Simulation summary

- trigonal LuLaO3 (space group #164): DFT (PBEsol) a 3.744 Å, unit-cell edge length c 11.74 Å
- tetragonal PbMgO2 (space group #99): rev-vdW-DF2 (remark: doubtful: the cell and its end members may not have kept one structure) mixing energy relative to PbO and MgO in the P4/nmm structure 61.65 meV atom⁻¹
- trigonal VMoS3Se (space group #156), neutral vacant Se site (Va_Se), 24 atoms per supercell: PBE+D3(BJ) N(E) within ~0.4 eV of EF 0.376 states/eV per atom, spin polarization ratio near the Fermi energy -24.84 %, total magnetization of the cell 3.095 μB, largest on-site spin moment 0.707 μB
- orthorhombic InCl (space group #63): DFT (r2SCAN) a 4.294 Å, cell parameter along the b axis 12.37 Å, unit-cell edge length c 4.445 Å, crystal density 4.228 g/cm3, average nearest-neighbor distance 2.816 Å, minimum distance between any two atoms 2.816 Å [measured: density 4.07 g/cm³ (α (red, orthorhombic))]